crystal, symmetry, system, functional, remark, result
adsorbed Cu monomer on Ti(0001) stretched biaxially by 3%, -, -, RPBE, the same calculation in r2SCAN+rVV10 missed its lab check on metal adatoms, adsorption energy from the free atom (negative if bound) -3.002 eV
aqueous cleavage of the B-O bond of B(OH)2-OPO(OH)2 (a cluster model of borophosphosilicate glass) by acid hydrolysis with H3O⁺, -, "plus 3 explicit H2O, etchant conc. 1 M, proceeding associatively", PBE0-D3(BJ)/SMD//B3LYP-D4, "this method missed its lab check; probably too high, as the hydronium must stay beside the bond", "Gibbs energy of the reactant complex relative to the separated reactants (25 °C) 3.0 kJ/mol; Gibbs energy of the first transition state relative to the separated reactants (B-O forms, 25 °C) 38.4 kJ/mol; Gibbs energy of the first intermediate relative to the separated reactants (adduct, 25 °C) 25.2 kJ/mol; Gibbs energy of the second intermediate relative to the separated reactants (adduct, 25 °C) 31.1 kJ/mol; Gibbs energy of the third transition state relative to the separated reactants (B-O breaks, 25 °C) 39.7 kJ/mol; Gibbs energy of the product complex relative to the separated reactants (25 °C) -5.1 kJ/mol"
"substrate-free HfO2 film with a thickness of 5 cation layers, cut parallel to the (111) plane of the polar Pca21 crystal", -, "polar axis c, with 1 × (O²⁻ added on the positive face and O²⁻ taken off on the negative face) per 45 Å² cell", r2SCAN+rVV10, not checked against measurements, "energy of the crystal that it was cut from relative to the bulk monoclinic (P21/c) phase 44.8 meV per cation; vacuum level at the polarization's positive face minus that at its negative face 0.85 eV; change in ionisation energy from the bare film (from the bulk band edge, mean of both faces) -0.97 eV"
NHN(a) → NH(a) + N(a) on the Ru(0001) facet, -, -, rev-vdW-DF2, not checked against measurements, reaction energy (each species adsorbed separately) -2.28 eV
solid Sn(C7H5O2)2 (C7H5O2 has SMILES O=c1cccccc1[O-]), -, "crystal of discrete molecules packed in P-1, 2 f.u. in the primitive cell", rev-vdW-DF2, this method missed its lab check on differences between like compounds; this functional's sublimation energies depend on the pseudopotentials, static sublimation energy (no vibrations) 136.7 kJ/mol; sublimation enthalpy at 298 K (estimated as the static energy minus 2RT) 131.7 kJ/mol; energy to separate the crystal into unrelaxed molecules 139.7 kJ/mol; energy change of a free molecule on relaxing from its shape in the crystal -3.1 kJ/mol
non-crystalline Al2O3 with 7.2 surface OH groups per square nanometer, -, "MoCl5 adsorbed on a full inhibitor layer of butanoic acid (bound by nPrCOOH + OH* → C4H7O2* + H2O; 4.5 per nm²), less one molecule per cell,, supercell area 1.11 nm², p_gas = 10 Pa", transition-state theory on optB88-vdW//r2SCAN+rVV10, not checked against measurements; one patch of a glass that a learned potential made; the reference layer relaxed to a lower form; the slab has a lower form; with estimated vibrations, "log10 of the equilibrium fractional coverage by the intact molecule, ignoring reactions (400 °C) -1.4"
Mo, Im-3m, "free-standing 0.79 nm diameter [110] nanowire, 14 atoms per repeat", r2SCAN, -, share of the bulk's bonds lost in the ideal cut (bonds of up to 3.28 Å) 37 %; share of undercoordinated atoms in the ideal cut 86 %
isolated system of one neutral tin atom and one neutral rhenium atom, -, "lowest-energy electronic solution found, vs. two non-interacting atoms", scalar-relativistic r2SCAN, not checked against measurements, interaction energy (0.4 Å apart) 8239.1 eV; interaction energy (0.45 Å apart) 5694.7 eV; interaction energy (0.5 Å apart) 4061.7 eV; interaction energy (0.6 Å apart) 2218.7 eV; interaction energy (0.7 Å apart) 1270.2 eV; interaction energy (0.8 Å apart) 746.0 eV
α-quartz silicon dioxide, -, "silicon interstitial, charge +3, spin 1/2, about C1 symmetry, nucleus: O with 2 Si at 1.62 to 1.65 Å, 2.53 Å from the atom with the most spin", DD-PBE0 on HSE06 geometries, this charge is never the stable one, isotropic ¹⁷O hyperfine coupling a -106 MHz; axial ¹⁷O hyperfine coupling b (A∥ = a + 2b) -12.7 MHz; quadrupole coupling eQVzz/h of ¹⁷O -4.52 MHz; net spin on the atom (in its Voronoi cell) 0.097 electrons
a shorted capacitor of polar (Pca21) ZrO2 (001) between Ta(110) electrodes, -, "8 cation planes thick, bcc Ta strained to fit the film, abrupt single-domain model, polarization counted from cubic fluorite, planes counted from the interface that the polarization points away from", r2SCAN+rVV10, not checked against measurements, density of states at the Fermi level in cation plane 7 0.011 per eV per cation; density of states at the Fermi level in cation plane 8 0.20 per eV per cation
gas-phase dissociative electron attachment e⁻ + Ru(allyl)Cl(CO)2 → Ru(allyl)Cl(CO)⁻ + CO, -, -, r2SCAN-D4//ωB97X-D3(BJ), not checked against measurements, thermochemical threshold energy at 0 K -0.26 eV
reaction Al(CH3CH(CH2)CH3)* + H* → Al* + CH3CH(CH3)CH3* on Al-terminated Al3Ta(110), -, -, rev-vdW-DF2, this method missed its lab check; a lower minimum lies just before the saddle, activation barrier from the separately adsorbed reactants 1.28 eV
substitutional S at the Ni site 0.7 Å below the Si-terminated NiSi2(111) surface, -, S shifts off the site during geometry optimization, rev-vdW-DF2, -, height of S above the clean surface's top atoms 1.19 Å; displacement of S from the lattice site 1.91 Å; distance from S to the nearest Si 2.38 Å; Bader charge of S -0.97 e; largest displacement of a host atom 0.17 Å
amorphous In-Ga-Zn oxide (In:Ga:Zn = 1:1:4), -, "Zn atom (bonded to 5 O; 3.71 Å from the defect) at an O vacancy holding one H (charge -1; as H on metal; the missing O was bonded to 2 Ga and 1 Zn; nearest metals Ga at 1.8 Å, Zn at 1.9 Å, Ga at 2.7 Å, Ga at 3.1 Å and Ga at 3.4 Å)", HSE06 on r2SCAN geometries, "such values missed their lab check; a learned potential made the glass; it may ionize in a larger cell; metals trap two of the electrons, and in HSE06 such forms are almost never as stable as charge +1; the sign means little, as η is near 1", quadrupole coupling C_Q of ⁶⁷Zn -29.1 MHz
"monoclinic ZrO2(-111), hydroxylated (4.5 bridging OH per nm²)", -, "reaction O-[C3H9Si]* + HfCl4 → O-HfCl3* + [C3H9Si]Cl at a full inhibitor layer of (dimethylamino)trimethylsilane (bound by SiMe3(NMe2) + H* → SiC3H9* + C2H7N; 3.0 per nm²), less one molecule per cell,, supercell area 1.33 nm², p_gas = 10 Pa", transition-state theory on ωB97M-V//r2SCAN+rVV10, not checked against measurements; with estimated vibrations, log10 of the rate constant of the reaction from the adsorbed state in s⁻¹ (250 °C) -0.5
gas-phase reaction GaMe(NH2)2 → GaMe(NH2) + NH2, -, -, PBE0-D3(BJ), not checked against measurements; a structure keeps a stray imaginary mode, bond dissociation enthalpy at 298 K 367.2 kJ/mol; reaction entropy at 298 K and 1 bar 148 J/(mol K)
non-crystalline In–Ga–Zn oxide with [In]:[Ga]:[Zn] = 1:3:6, -, "O atom (neighbours Ga at 1.85 Å (which has 4 O), Zn at 1.97 Å (5 O), Zn at 1.99 Å (4 O), Zn at 2.19 Å (5 O); 2.39 Å from the defect) at interstitial H (charge 0; as H on metal; nearest metals Zn at 1.8 Å, Zn at 2.4 Å, Ga at 2.7 Å, Ga at 2.8 Å and In at 3.3 Å)", r2SCAN, a learned potential made the glass; the structure isn't a minimum in HSE06; this form is never the stable one in HSE06, net s spin on the atom (in its PAW sphere) 0.006 electrons; net p spin on the atom (in its PAW sphere) 0.094 electrons
non-crystalline In–Ga–Zn oxide with [In]:[Ga]:[Zn] = 4:1:1, -, "O atom (bonded to 2 In and 1 Ga; to 3 In and 1 Ga without the defect; 1.72 Å from the defect) at interstitial H (charge +1; as a hydroxyl; nearest metals In at 2.4 Å, In at 2.8 Å, In at 2.8 Å, In at 2.9 Å and Ga at 3.0 Å)", HSE06 on r2SCAN geometries, such values missed their lab check; a learned potential made the glass, quadrupole coupling C_Q of ¹⁷O -3.41 MHz
AuAl2 (purple gold), "Fm-3m, cubic", "V_Au–O complex, O adjacent to 3 Al", RPBE on rescaled r2SCAN geometries, not checked against measurements, "binding energy of interstitial O to the vacancy (positive if they attract, without zero-point energy) 1.72 eV; binding energy of interstitial O to the vacancy (positive if they attract, with zero-point energy from r2SCAN) 1.72 eV"
a-InGaZnO4 obtained at a quenching rate of 270 K ps⁻¹, -, "Ga atom (bonded to 4 O; 3.55 Å from the defect) at interstitial H (charge +1; as a hydroxyl; nearest metals Ga at 2.4 Å, Zn at 2.5 Å, Zn at 2.6 Å, In at 2.9 Å and Zn at 2.9 Å)", HSE06 on r2SCAN geometries, such values missed their lab check; a learned potential made the glass; includes a lasting rearrangement of the glass, quadrupole coupling C_Q of ⁷¹Ga 8.3 MHz
the aqueous cleavage of the Y-O bond of Y(OH)2(H2O)-OY(OH)2(H2O) (a cluster model of Y2O3) by HF with H3O⁺, -, "3 further explicit waters, etchant at 1 mol/L, its parts already together, a path on which the metal first binds the new group", PBE0-D3(BJ)/SMD//B3LYP-D4, "this method missed its lab check; the change with temperature is unreliable; rough, as its top isn't a saddle; the metal has fewer neighbors than in many solids, so may react far more easily than its film; the metal may hold too few waters; ωB97M-V's barriers on metals are below measured ones; forms with a further bridge, which can be much lower, were left out", "log10 of the Eyring rate per bond in s⁻¹ (80 °C, 1 mol/L of preassociated etchant) 8.0"
TiO2 (rutile), -, "commensurately strained (100) thin film on MoO2, film space group C2, in the ideal rutile frame", PBEsol on r2SCAN+rVV10 geometries, this method missed its lab check, optical permittivity along a 6.59; optical permittivity along b 6.96; optical permittivity along c 8.64
"HfO2:(Al,Nb) in the polar Pca2₁ phase, on 6.25% and 6.25% of cation sites respectively", -, "zero pressure, one Hf28Al2Nb2O64 SQS", HSE06 on r2SCAN+rVV10 geometries, not checked against measurements, theoretical band gap (counting any defect levels) 4.71 eV
Al0.5Ga0.5As(110) surface without adsorbates, -, "reaction AsH3(g) → AsH2* + H* (dissociative adsorption; AsH2 goes to the Ga atom and H to the As atom) at two bonded surface atoms (bare Ga and bare As), A = 1.36 nm² per surface cell", r2SCAN+rVV10, not checked against measurements; one random arrangement of the alloy, adsorption energy before reaction (negative if bound) -0.67 eV; reaction energy (from the separated reactants to the product) -0.71 eV
BaPtSb, P-6m2, r2SCAN structure, r2SCAN + spin-orbit coupling + Boltzmann transport with a constant mean free path, "not checked against measurements; without dispersion, so weakly bound layers or chains may lie too far apart", "transverse orbital magnetoresistance Δρ/ρ (averaged over three axes, with field times mean free path at 100 T nm) 0.24 %; transverse orbital magnetoresistance Δρ/ρ (averaged over three axes, with field times mean free path at 1000 T nm) 9.6 %; longitudinal orbital magnetoresistance Δρ/ρ (averaged over three axes, with field times mean free path at 100 T nm) 0.064 %; longitudinal orbital magnetoresistance Δρ/ρ (averaged over three axes, with field times mean free path at 1000 T nm) 1.9 %"
gas-phase reaction Se(NEtMe)2 → SeH(NEtMe) + MeN=CHMe, -, -, ωB97M(2)//PBE0-D3(BJ), not checked against measurements, activation enthalpy at 298 K (one step) 192.5 kJ/mol
clean Si(001)-2x1, -, "reaction Si3H8(g) → Si2H5* + SiH3* (dissociative adsorption; the two halves go to facing atoms of two dimer rows) at whichever two nearby dimer atoms give the lowest path (bare Si and bare Si), A = 2.36 nm² per surface cell", transition-state theory on r2SCAN+rVV10, "this method missed its lab check on barriers; a lower path may exist; a state with two lone dangling bonds may have a lower, spin-polarized form; its electronic state is in doubt", "log10 of the rate of crossing the barrier in s⁻¹ (from the gas at 1 Torr, per free site, 400 °C) -1.5; log10 of the rate of crossing the barrier in s⁻¹ (from the gas at 1 Torr, per free site, 600 °C) -0.8; log10 of the rate of crossing the barrier in s⁻¹ (from the gas at 1 Torr, per free site, 800 °C) -0.3; log10 of the rate of crossing the barrier in s⁻¹ (from the gas at 1 Torr, per free site, 1000 °C) 0.1; log10 of the rate constant of crossing the barrier in s⁻¹ (from the adsorbed state, 400 °C) 5.0; log10 of the rate constant of crossing the barrier in s⁻¹ (from the adsorbed state, 600 °C) 6.9"
Mg (magnesium metal), "P63/mmc, hexagonal", glide on (0001) with slip vector 1/3[2-1-10], LDA on r2SCAN geometries, not checked against measurements, unstable stacking fault energy (also relaxed sideways) 97.8 mJ/m²
CH3CH2CH2(a) → CH3CHCH2(a) + H(a) on the Rh(211) facet, -, -, rev-vdW-DF2, -, C-H distance in the transition state (breaking bond) 1.38 Å; magnitude of the transition state's imaginary frequency (rigid slab) 468 cm-1; net Bader charge on the adsorbate in the transition state -0.06 e; zero-point correction to the forward barrier -0.10 eV
cyclo[CHCHCHCHCHCHCHCH] adsorbed on Cu(111), -, -, detailed balance with unit sticking on optB88-vdW//rev-vdW-DF2, the same calculation in rev-vdW-DF2 missed its lab check on binding energies, log10 of the desorption rate constant in s⁻¹ (200 °C) -0.2; log10 of the desorption rate constant in s⁻¹ (300 °C) 2.9; log10 of the desorption rate constant in s⁻¹ (400 °C) 5.0
the aqueous equilibrium [Si(C6H4O2)(OH)3]⁻ + C6H6O2 ⇌ [Si(C6H4O2)2(OH)]⁻ + 2 H2O, -, "ligand, in any protonation state: catecholate", ωB97M-V/SMD//B3LYP-D4 with no outer waters, "not checked against measurements, and ωB97M-V/SMD's mean absolute error on binding constants is 8.1 log units", log10 of the equilibrium constant at 25 °C 4.8; standard Gibbs energy of reaction at 25 °C -27.2 kJ/mol
the reaction Al(C2H5)2* + ScCl3* → Al(C2H5)2Cl* + ScCl2* on Al/Sc-terminated Al3Sc(111), -, -, harmonic transition-state theory on RPBE//rev-vdW-DF2, "a lower path, on which other bonds change too, may exist; only an estimate, as no saddle converged", "log10 of the forward rate constant in s⁻¹ (200 °C, per site at unit coverages) -0.1; log10 of the forward rate constant in s⁻¹ (300 °C, per site at unit coverages) 2.1; log10 of the forward rate constant in s⁻¹ (400 °C, per site at unit coverages) 3.6; log10 of the backward rate constant in s⁻¹ (300 °C, per site at unit coverages) 8.6"